Calculated properties

DFT-PBEsol gives Li2O (Fm-3m) (at 10 GPa) an electron effective mass of 0.49 m_e.